## In2Al2PNSb2 (P3m1), 2/2 superlattice
r2SCAN meta-GGA results
DOS within ~0.4 eV of EF: 0.116 states/eV per atom

## ordered Ba0.5Sr0.5WO3 (P4/mmm)
DFT (PBE) results
remark: doubtful: it includes the strain energy of another functional's geometry
formation energy per atom: -2.3 eV/atom

## TiRuRhCo (Pmmm)
DFT (PBE) results
DOS within ~0.4 eV of EF: 1.141 states/eV per atom

## ordered Zr0.5Ti0.5NbSi2 (Pmmn), 2/2 superlattice
PET-MAD-S 1.6 (machine-learned potential) results
volume: 16 Å^3/atom

## ScGaAlBP4 (Pm), 1 + 1 superlattice
RPBE results
volume: 20 Å^3/atom

## MnNF (Cmmm)
PBEsol+U results
DOS within ~0.4 eV of EF: 0.341 states/eV per atom
near-EF spin polarization: 99.96 %
largest atomic spin magnetic moment: 3.835 Bohr magnetons

## BiSbSe2Te, 2D sheet, bilayer, 0° twist, Se atop Te
rVV10 results
bilayer binding energy: 0.422 J/m2

## AlCdC2Ni6 (P4/mmm), 1/1 superlattice
DFT-LDA results
remark: doubtful: it includes the strain energy of another functional's geometry
formation energy per atom: -0.2 eV/atom

## ordered Mg0.5Cd0.5Te (P-4m2)
BLYP results
hole effective mass (harmonic mean over directions): 0.295 m₀

## KLaHfSnO6 (P4mm), 1/1 superlattice
MACE-MPA-0+D3(BJ) (machine-learned potential) results
ΘD (elastic): 499.2 K

## Zr2CS MAX phase
MACE-MPA-0 (machine-learned potential) results
formation energy per atom: -1.4 eV/atom

## RhGe (Pnma)
DFT (PBE) results
DOS within ~0.4 eV of EF: 0.440 states/eV per atom

## WTe2, 2D sheet
HSE06@PBE results
calculated VBM–CBM gap: 1.5 eV

## TaVNb2As2P2 (Pmn21), 2/2 superlattice
DFT (PBEsol) results
volume: 16 Å^3/atom

## PbBr2, 2D sheet
HSE06@PBE results
calculated lowest direct bandgap: 4.029 eV

## MoSTe, 2D sheet
r2SCAN+rVV10 results
remark: doubtful
electron affinity (EA): 5.0 eV